crystal	symmetry	functional	result
MgS	R3m	r2SCAN	powder d_eff 0.83 pm/V; maximum second-order NLO coefficient d for co-polarized fundamental and SH waves 1.20 pm/V; nonlinear optical Miller delta δM 0.039 pm/V
CuAlSeS	Cc	r2SCAN	powder d_eff 4.20 pm/V; maximum second-order NLO coefficient d for co-polarized fundamental and SH waves 6.94 pm/V; nonlinear optical Miller delta δM 0.025 pm/V
La₃CdAlS₇	P6₃	r2SCAN	powder d_eff 0.77 pm/V; maximum second-order NLO coefficient d for co-polarized fundamental and SH waves 0.92 pm/V
Al2O3	Pna21	r2SCAN	powder d_eff 0.10 pm/V; maximum second-order NLO coefficient d for co-polarized fundamental and SH waves 0.17 pm/V; nonlinear optical Miller delta δM 0.011 pm/V
Zn₂SiO₄	I4̄2m	r2SCAN	powder d_eff 0.05 pm/V; maximum second-order NLO coefficient d for co-polarized fundamental and SH waves 0.07 pm/V; nonlinear optical Miller delta δM 0.006 pm/V
Na3BiO3	I-43m	r2SCAN	powder d_eff 0.05 pm/V; maximum second-order NLO coefficient d for co-polarized fundamental and SH waves 0.07 pm/V; nonlinear optical Miller delta δM 0.004 pm/V
AlN	R3m	r2SCAN	powder d_eff 0.71 pm/V; maximum second-order NLO coefficient d for co-polarized fundamental and SH waves 1.53 pm/V; nonlinear optical Miller delta δM 0.020 pm/V
CuAlBr₄	P4̄2c	r2SCAN	powder d_eff 0.18 pm/V; maximum second-order NLO coefficient d for co-polarized fundamental and SH waves 0.25 pm/V; nonlinear optical Miller delta δM 0.011 pm/V
ordered Ga₀.₂₅Al₀.₇₅N	Pmn2₁	r2SCAN	powder d_eff 1.01 pm/V; maximum second-order NLO coefficient d for co-polarized fundamental and SH waves 1.60 pm/V; nonlinear optical Miller delta δM 0.024 pm/V
AgAlSe₂	P4̄m2	r2SCAN	powder d_eff 0.51 pm/V; maximum second-order NLO coefficient d for co-polarized fundamental and SH waves 0.70 pm/V; nonlinear optical Miller delta δM 0.004 pm/V
NaAlO2	Pna21	r2SCAN	powder d_eff 0.23 pm/V; nonlinear optical Miller delta δM 0.068 pm/V
CuAuAl₂O₄	P6̄m2	r2SCAN	powder d_eff 0.14 pm/V; maximum second-order NLO coefficient d for co-polarized fundamental and SH waves 0.20 pm/V; nonlinear optical Miller delta δM 0.001 pm/V
Ca₄Al₆O₁₃	I4̄3m	r2SCAN	powder d_eff 0.18 pm/V; maximum second-order NLO coefficient d for co-polarized fundamental and SH waves 0.25 pm/V; nonlinear optical Miller delta δM 0.043 pm/V